First-principles data

[r2SCAN and r2SCAN+rVV10] SrSb2F12 (P-1): clamped-ion dielectric permittivity ε(∞) = 2.21, ε_ion = 4.26, refraction index = 1.48, optical anisotropy Δn = 0.023, sub-gap reflectivity R = 0.038, electronic polarisability = 13.4 Å³ per formula unit
[r2SCAN+U and PBEsol+U] Sr3ZnCoO6 (C2/c): clamped-ion dielectric permittivity ε(∞) = 5.39, ε_ion = 8.84, refraction index = 2.32, optical anisotropy Δn = 0.234, sub-gap reflectivity R = 0.158, electronic polarisability = 20.1 Å³ per formula unit
[hybrid DFT (HSE06)] Li2PdO2 (Immm, no. 71): clamped-ion dielectric permittivity ε(∞) = 4.31, refraction index = 2.08, optical anisotropy Δn = 0.401, sub-gap reflectivity R = 0.122, electronic polarisability = 6.45 Å³ per formula unit
[hybrid DFT (HSE06)] Sr2Ti4O9F2 (C2/m, no. 12): clamped-ion dielectric permittivity ε(∞) = 4.20, refraction index = 2.05, optical anisotropy Δn = 0.080, sub-gap reflectivity R = 0.119, electronic polarisability = 25.8 Å³ per formula unit
[DFT (r2SCAN)] Cs2PtH4 (P42/mnm): clamped-ion dielectric permittivity ε(∞) = 2.81, ε_ion = 2.94, refraction index = 1.68, optical anisotropy Δn = 0.018, sub-gap reflectivity R = 0.064, electronic polarisability = 15.2 Å³ per formula unit
[r2SCAN+U and HSE06] YMnTeO6 (C2/c, no. 15): clamped-ion dielectric permittivity ε(∞) = 3.86, ε_ion = 9.60, refraction index = 1.96, optical anisotropy Δn = 0.217, sub-gap reflectivity R = 0.106, electronic polarisability = 13.1 Å³ per formula unit
[hybrid DFT (HSE06)] C4H4AgF4N2NbO (Cmce): clamped-ion dielectric permittivity ε(∞) = 2.75, refraction index = 1.66, optical anisotropy Δn = 0.098, sub-gap reflectivity R = 0.061, electronic polarisability = 17.6 Å³ per formula unit
[hybrid DFT (HSE06)] ZnWO4 (P2/c): clamped-ion dielectric permittivity ε(∞) = 4.53, refraction index = 2.13, optical anisotropy Δn = 0.140, sub-gap reflectivity R = 0.130, electronic polarisability = 8.48 Å³ per formula unit [experiment: refractive index 2.2]
[hybrid DFT (HSE06)] α-CsReO4 (I4_1/amd, no. 141): clamped-ion dielectric permittivity ε(∞) = 2.48, refraction index = 1.58, optical anisotropy Δn = 0.006, sub-gap reflectivity R = 0.050, electronic polarisability = 10.2 Å³ per formula unit
[DFT (r2SCAN)] MgZnGeO4 (P4122): clamped-ion dielectric permittivity ε(∞) = 3.55, ε_ion = 5.78, refraction index = 1.88, optical anisotropy Δn = 0.001, sub-gap reflectivity R = 0.094, electronic polarisability = 7.87 Å³ per formula unit
[DFT (r2SCAN)] TiTe3O8 (Ia-3, no. 206): clamped-ion dielectric permittivity ε(∞) = 5.12, ε_ion = 59.4, refraction index = 2.26, optical anisotropy Δn = 0.000, sub-gap reflectivity R = 0.150, electronic polarisability = 23.4 Å³ per formula unit [experiment: refractive index 2.34 (winstanleyite, at 589 nm)]
[hybrid DFT (HSE06)] NbPtGa (F-43m): clamped-ion dielectric permittivity ε(∞) = 20.4, refraction index = 4.51, optical anisotropy Δn = 0.000, sub-gap reflectivity R = 0.406, electronic polarisability = 11.3 Å³ per formula unit
[hybrid DFT (HSE06)] Zr9VO20 (P1, no. 1): clamped-ion dielectric permittivity ε(∞) = 4.66, refraction index = 2.16, optical anisotropy Δn = 0.132, sub-gap reflectivity R = 0.135, electronic polarisability = 45.7 Å³ per formula unit
[hybrid DFT (HSE06)] Rb2Ni3S4 (Fmmm, no. 69): clamped-ion dielectric permittivity ε(∞) = 5.03, refraction index = 2.24, optical anisotropy Δn = 0.434, sub-gap reflectivity R = 0.147, electronic polarisability = 27.5 Å³ per formula unit
[DFT (r2SCAN)] BiInTeO6 (P-31c, no. 163): clamped-ion dielectric permittivity ε(∞) = 4.75, ε_ion = 20.2, refraction index = 2.18, optical anisotropy Δn = 0.042, sub-gap reflectivity R = 0.138, electronic polarisability = 16.5 Å³ per formula unit
[hybrid DFT (HSE06)] Na5WO4N (Cmc2_1, no. 36): clamped-ion dielectric permittivity ε(∞) = 2.88, refraction index = 1.70, optical anisotropy Δn = 0.032, sub-gap reflectivity R = 0.067, electronic polarisability = 13.7 Å³ per formula unit
[DFT (r2SCAN)] LaZr3F15 (R3m, no. 160): clamped-ion dielectric permittivity ε(∞) = 2.44, refraction index = 1.56, optical anisotropy Δn = 0.002, sub-gap reflectivity R = 0.048, electronic polarisability = 21.4 Å³ per formula unit, highest longitudinal-optic (LO) polar mode frequency = 659 1/cm
[hybrid DFT (HSE06)] LaGeS3 (P21/c): clamped-ion dielectric permittivity ε(∞) = 5.99, refraction index = 2.45, optical anisotropy Δn = 0.046, sub-gap reflectivity R = 0.176, electronic polarisability = 18.0 Å³ per formula unit
[r2SCAN and HSE06] TlCuAsO4 (C2/c, no. 15): clamped-ion dielectric permittivity ε(∞) = 3.61, ε_ion = 5.51, refraction index = 1.90, optical anisotropy Δn = 0.130, sub-gap reflectivity R = 0.096, electronic polarisability = 12.5 Å³ per formula unit
[hybrid DFT (HSE06)] CaAgRhF6 (P42nm): clamped-ion dielectric permittivity ε(∞) = 2.54, refraction index = 1.59, optical anisotropy Δn = 0.024, sub-gap reflectivity R = 0.052, electronic polarisability = 10.8 Å³ per formula unit
[hybrid DFT (HSE06)] MgZnS2 (R3m, no. 160): clamped-ion dielectric permittivity ε(∞) = 4.41, refraction index = 2.10, optical anisotropy Δn = 0.025, sub-gap reflectivity R = 0.126, electronic polarisability = 10.7 Å³ per formula unit
[DFT (r2SCAN)] SrScS2F (P4/mmm, no. 123): clamped-ion dielectric permittivity ε(∞) = 5.20, ε_ion = 24.7, refraction index = 2.28, optical anisotropy Δn = 0.432, sub-gap reflectivity R = 0.152, electronic polarisability = 14.4 Å³ per formula unit
[r2SCAN and r2SCAN+rVV10] AgIn4AlSe8 (P-42m): clamped-ion dielectric permittivity ε(∞) = 6.91, ε_ion = 3.71, refraction index = 2.63, optical anisotropy Δn = 0.012, sub-gap reflectivity R = 0.201, electronic polarisability = 61.3 Å³ per formula unit
[hybrid DFT (HSE06)] CuU3O10 (P-1, no. 2): clamped-ion dielectric permittivity ε(∞) = 4.26, refraction index = 2.06, optical anisotropy Δn = 0.186, sub-gap reflectivity R = 0.121, electronic polarisability = 25.6 Å³ per formula unit